Calculated properties

compound, space group, method, remark, alloy formation enthalpy from the Amm2 parent compounds CsRbAg2SSe and CsRbAu2SSe [meV atom⁻¹]
Cs2Rb2Ag3AuS2Se2, P1, r2SCAN0, doubtful: it includes the strain energy of another functional's geometry, -4.410